{"compound": "boron arsenide", "space_group": "F-43m, #216", "system": "intrinsic SF on (111), under 3% compressive strain along the plane's normal, counting the work against that constant stress, repeated every 46 Å", "method": "TASK on r²SCAN geometries", "remark": "not checked against measurements", "calculated band gap without the fault [eV]": 1.317}
{"compound": "GaSb", "space_group": "F-43m", "system": "antiphase boundary on (110), under 2% tensile biaxial strain in the plane, repeated every 30 Å", "method": "DFT (r2SCAN)", "remark": "not checked against measurements", "calculated band gap without the fault [eV]": 0.056}